Computed values

Compound & Symmetry & System & measured & Theory & Remark & Result \\
\hline
YAlN2 & P-4m2 & - & - & MACE-MPA-0+D3(BJ) (machine-learned potential) & - & V/N 13.9 Å^3/atom \\
Al4InN6Sc & Cm & - & - & DFT-PBEsol & - & average Sc-site bond length (4 nearest neighbors) 2.064 angstrom \\
BiSb7Te12 & R3m & +2% biaxial (0001) strain at constant perpendicular cell length & - & PET-OMAD-S+D3(BJ) (machine-learned potential) & - & E(ε) − E(0) 7.107 meV per atom; average in-plane stress (σ_xx + σ_yy)/2 (tensile > 0) 1.785 GPa \\
NaReO4 & I41/a & - & - & DFT-PBE & - & Voigt–Reuss–Hill shear modulus 8.91 GPa; Young's modulus (Voigt–Reuss–Hill average) 23.71 GPa; C11 40.74 GPa; C12 6.60 GPa; C13 19.63 GPa \\
BGa2InN4 & Pm & - & - & HSE06@PBE & - & calculated E_g (direct) 2.485 eV \\
Hg3S2Te & P3m1 & lattice fixed to that of Cd3S2Te & - & DFT (LDA) & - & calculated energy gap 0.00 eV \\
MoN2Zr & P-6m2 & under 5 GPa pressure & - & DFT-PBEsol & - & volume change -1.577 % \\
S2TaTe2W & P3m1 & - & - & rVV10 & doubtful: it includes the strain energy of another functional's geometry & ΔE_f -0.47 eV/atom \\
ordered SnBr0.5I1.5 & P3m1 & - & - & r2SCAN+D3(BJ) & - & calculated E_g (direct) 1.964 eV \\
B1 CZr & - & - & - & RPBE & - & N(E) within ~0.2 eV of E_F 0.153 states/eV per atom; average v_F 5.607 10⁵ m/s \\
AsSb3 & Cm & -0.5% isotropic strain within the (100) plane & - & DFT (LDA) & - & average v_F 5.017 10⁵ m/s; E(ε) − E(0) 1.053 meV per atom; average in-plane stress (σ_xx + σ_yy)/2 (tensile > 0) -0.608 GPa \\
HfN5Nb2Zr2 & R3m & +0.8% isotropic strain within the (0001) plane & - & DFT-r2SCAN & - & N(E) within ~0.2 eV of E_F 0.345 states/eV per atom; E(ε) − E(0) 1.908 meV per atom; average in-plane stress (σ_xx + σ_yy)/2 (tensile > 0) 3.151 GPa \\
AgAu & Pm-3m & - & - & DFT-r2SCAN & - & N(E) within ~0.2 eV of E_F 0.259 states/eV per atom \\
ordered Al0.75In0.25N & I4/mmm & uniaxial strain ε = -1.2% along [001] & - & DFT-PBEsol & - & E(ε) − E(0) 1.470 meV per atom; applied uniaxial stress (σ > 0 for tension) -4.096 GPa \\
LiTi3O4 & Cmmm & at 10 GPa & - & SevenNet-0 (machine-learned potential) & - & V/N 8.8 Å^3/atom \\
ordered Mg0.25Cd0.5Zn0.25O & Pm & uniaxial strain ε = +2% along [001] & - & DFT-PBEsol & - & longest Mg bond length in the first coordination shell 1.996 angstrom; mean ε_trans -1.074 % \\
Ag2MnS4Sn & I-42m & - & - & MACE-MPA-0 (machine-learned potential) & - & Voigt–Reuss–Hill shear modulus 13.05 GPa; Young's modulus (Voigt–Reuss–Hill average) 36.12 GPa; C11 61.37 GPa; C12 49.31 GPa; C13 46.51 GPa; C33 59.39 GPa \\
Br2ClCuNa2 & P3m1 & - & - & HSE03 & - & calculated energy gap 3.16 eV \\
ZrSiC2 & P3m1 & - & - & PBE0@PBE & - & calculated energy gap 2.11 eV \\
LaLuNbO8Ta & P2 & +1% isotropic strain within the (010) plane & - & PBE0@PBE & - & calculated E_g (direct) 6.456 eV \\
cadmium thiogallate (CdGa2S4) & - & - & a = 5.577, c = 10.08 Å (thiogallate), density = 4.03 g/cm³ (defect chalcopyrite) & DFT-PBE & - & lattice parameter along the a axis 5.642 angstrom; c-axis length 10.43 angstrom; ρ_calc 3.802 g/cm3; average nearest-neighbour interatomic distance 2.359 angstrom \\
ordered InSb0.25P0.75 & P-43m & - & - & GFN1-xTB (tight binding) & - & calculated Vickers hardness (empirical relation) 2.359 GPa; polycrystalline longitudinal sound velocity 4.096 km/s; speed of sound (shear waves, polycrystal) 1.775 km/s; θ_D from the mean sound velocity 196.1 K \\
AsIn2SbSe3Te3 & - & two-dimensional crystal, lattice fixed to that of Bi2SbAsSe3Te3 & - & DFT-PBEsol & - & ionization potential 5.49 eV \\
ordered HfGe0.5Si0.5O4 & P3m1 & - & - & DFT-PBE & - & hole effective mass m_h* harmonically averaged over directions 1.463 m_0 \\